Calculated properties

We ran DFT (r2SCAN) on Ti2N2F [C2/c] and found that its shear modulus is 67 GPa and its Young's modulus is 179 GPa.